DFT results

Al (aluminum) in No. 225, Co_Al at the unstable stacking fault along the 1/6[11-2] slip path on (111) / r2SCAN (remark: not checked against measurements) / segregation energy at the site closest to the fault plane (negative = bound): 0.014 eV / ΔE_seg (most favorable site near the fault, negative = segregation favored): -0.048 eV / Δγ per 1% of sites (dilute random solution estimate): 1.5 mJ/m²
gaseous SeHCl, name: chlorohydridoselenium / ωB97X-D3(BJ) / ZPVE: 0.232 eV
otherwise bare GaAs(110), reaction Ga(CH3)2* → GaCH3* + CH3* (decomposition of an adsorbed fragment; the group's CH3 moves to a surface Ga atom that is bonded to its site, and its Ga atom bonds to a surface As atom that is two bonds from its site) at two bonded surface atoms (Ga-CH3 and As-Ga(CH3)2), surface cell area 1.35 nm² / ωB97M-V//r2SCAN+rVV10 (remark: not checked against measurements) / Δ_rE: 0.41 eV
HfZrO4 (HZO) in No. 2, F in an interstitial position (F_i), ordered alloy, chemical potentials referenced to the elemental phases / rev-vdW-DF2 with HSE06 band edges (remark: a lower state may be missing; not checked against measurements) / formation energy with the Fermi level at midgap: -1.47 eV / thermodynamically stable charge state at E_F = E_VBM + E_g/2: -1 e
underdense amorphous InGaZnO4 of density 5.53 g/cm³, Ga atom (neighbours O at 1.84, 1.85 and 1.86 Å; H at 1.62 Å; nearest metal Zn at 2.97 Å; 1.62 Å from the defect) at an O vacancy holding one H (charge 0; as H on metal; the missing O was bonded to 2 In and 1 Ga; nearest metals In at 1.9 Å, Ga at 2.0 Å, In at 2.2 Å, Zn at 3.9 Å and Zn at 3.9 Å) / HSE06 on r2SCAN geometries (remark: not checked against measurements; a learned potential made the glass; this method's Ga and In couplings were 30 to 70% too small in two measured radicals; the isotropic part lacks core polarization; this form is never the stable one in HSE06) / ⁶⁹Ga isotropic hyperfine coupling constant: 172 MHz / ⁶⁹Ga principal hyperfine coupling (smallest in magnitude): 156 MHz / principal ⁶⁹Ga hyperfine coupling constant of intermediate magnitude: 157 MHz / largest-magnitude ⁶⁹Ga A-tensor principal component: 202 MHz
Ag in Fm-3m, Si migration by the vacancy mechanism, path: the lowest for long-range travel, on Ag's site, paired with a vacancy of Ag / RPBE / migration energy barrier: 0.38 eV
amorphous In-Zn oxide (In:Zn = 1:3), Zn atom (bonded to 4 O at 2.00 to 2.11 Å), defect-free, quenched sample 4 / HSE06 on r2SCAN geometries (remark: such values missed their lab check; a learned potential made the glass) / ⁶⁷Zn quadrupole coupling constant (C_Q): -18.3 MHz
H-decorated MoS2 single layer, 2.9 H adatoms per nm², surface unit cell of 1.40 nm² / r2SCAN+rVV10 (remark: from a provisional projection) / mean ICOHP of the intact S–Mo back bonds before modification, for surface S bonded to 1 H of the added atoms: -3.46 eV / final-state average ICOHP of the unbroken back bonds to Mo of surface S atoms having 1 added H neighbors: -2.05 eV